Calculated properties

optB88-vdW run on As3N5 (space group Imm2) finished: hole eff. mass (directional harmonic avg.) = 1.468 m_0
rev-vdW-DF2 run on alpha-beryllium dichloride finished: ΔEf = -1.6 eV atom⁻¹ [measured: formation enthalpy = -494 kJ/mol (SiS2 type)]
LDA run on D019 Mg3Sn (0001) surface, 12.9 Å thick film (remark: doubtful: it includes the strain energy of another functional's geometry) finished: surface formation energy = 0.6 J/m^2
HSE06 run on paratellurite (tellurium(IV) oxide) finished: computed E_gap = 4.1 eV [measured: optical gap = 3.75 eV (α)]
PBEsol run on Al3As2Sb (space group Imm2) finished: unit-cell parameter a = 4.128 Å, lattice parameter b = 12.39 Å, lattice parameter c = 5.837 Å
WC run on MoN3Nb2 (space group P-6m2), substitutional S impurity at the N site (next to 3 Mo and 3 Nb), 1 out of 12 finished: DOS near EF (about ±0.4 eV) = 0.340 states/eV per atom
PBEsol run on diamond cubic Si (space group Fd-3m), (110) surface, 7.7 Å film, hydrogen-capped finished: CBM depth below vacuum = 3.6 eV
PW91 run on AgBiS2 (silver bismuth sulphide) (space group R-3m), (11-20) facet, 4.0 Å thick film finished: CBM depth below vacuum = 3.5 eV
PBE run on δ-molybdenum mononitride (space group P63mc), substitutional C impurity at the N site (site 2 of 2), 1 out of 16 finished: unit-cell parameter a = 5.749 Å, lattice parameter c = 5.659 Å, mean dopant-site bond length (CN = 6) = 2.165 Å, change in average atomic volume = 0.180 %
PET-OMat-S (machine-learned potential) run on Ge2SeSnTe2 (11-20) surface (space group P3m1), 8.4 Å thick film finished: surface formation energy = 0.2 J/m^2
HSE06@PBE run on Cd3Se2Te (space group P63mc) finished: computed maximum gap around the Fermi energy = 0.826 eV, computed E_gap (HOMO-LUMO) = 0.826 eV
LDA run on Nb3V2CN4 (space group Amm2) (remark: doubtful) finished: DOS near EF (about ±0.4 eV) = 0.373 states/eV per atom
RPBE run on Si4TiZr (110) surface (space group F222), 6.4 Å thick film (remark: doubtful: it includes the strain energy of another functional's geometry) finished: surface formation energy = 1.8 J/m^2
PBEsol run on NiPtSi2 (space group P4mm) finished: ΔEf = -0.6 eV atom⁻¹
HSEsol run on In2Ga2AlAs5 (space group R3m), (11-20) surface, 4.2 Å film finished: ionization potential (IP) = 5.8 eV
RPBE run on tetragonal BaFe2As2 (space group I4/mmm), (100) surface, 7.8 Å film (remark: doubtful) finished: DOS near EF (about ±0.2 eV) = 1.021 states/eV per atom